DFT results

compound & symmetry & theory & result \\
\hline
orthorhombic SbAsSe3 & No. 62 & r2SCAN+rVV10 & mean on site force constant (Sb) 96 N/m; mean on site force constant (As) 86 N/m; mean on site force constant (Se) 85 N/m \\
FeNbF6 & P-1 & r2SCAN+U & mean on site force constant (Fe) 181 N/m; mean on site force constant (Nb) 526 N/m; mean on site force constant (F) 116 N/m \\